Task: estimate the PBEsol on r2SCAN+rVV10 geometries result for the short-circuited Ru(0001)/Pca2_1-ZrO<sub>2</sub>(111)/Ru(0001) heterostructure (6 cation planes thick, hcp Ru strained to fit the film, abrupt single-domain model, polarization counted from cubic fluorite, with 1/2 O removed and 1/2 F added for each outermost cation at its top interface, polarized away from the top interface) (remark: not checked against measurements; includes any change in the interface's reconstruction).
Answer: energy change from the stoichiometric interface (relative to O2 and F2 at 0 K, uncorrected) 0.04 eV per O replaced

Q: What does RPBE//rev-vdW-DF2 give for H(ads) on Ir(111) carrying 2.5 preadsorbed hfac ligands per square nanometre (1.61 nm² cell, hfac: hexafluoroacetylacetonate) (remark: the same calculation in rev-vdW-DF2 missed its lab check on clean surfaces; the clean surface's cell may differ in width)?
A: The adsorption energy relative to that on the clean surface (positive = destabilized) is 0.12 eV.

Q: What does rev-vdW-DF2 give for MoCl<sub>4</sub> on Al-precovered Mo(110) (14.3 Al/nm²) (1.12 nm² cell) (remark: it may split as it lands)?
A: The smallest bond length between Mo of the adsorbate and Al of the surface is 2.62 Å, the smallest bond length between Cl of the adsorbate and Al of the surface is 2.32 Å and the r<sub>max</sub>(Mo–Cl), adsorbate-internal bonds is 2.48 Å.

Q: What does r2SCAN + spin-orbit coupling give for orthorhombic HfAu<sub>3</sub> in Pmmn, No. 59 (with the a axis shorter than b) (remark: not checked against measurements)?
A: The ballistic-limit conductance per cross-sectional area, current crossing the (001) plane is 0.341 ×10¹⁵ S/m², the ballistic-limit conductance per cross-sectional area, current crossing the (100) plane is 0.464 ×10¹⁵ S/m², the ballistic-limit conductance per cross-sectional area, current crossing the (010) plane is 0.650 ×10¹⁵ S/m², the ballistic-limit conductance per cross-sectional area, current crossing the (110) plane is 0.526 ×10¹⁵ S/m², the ballistic-limit conductance per cross-sectional area, current crossing the (101) plane is 0.436 ×10¹⁵ S/m² and the ballistic-limit conductance per cross-sectional area, current crossing the (011) plane is 0.514 ×10¹⁵ S/m².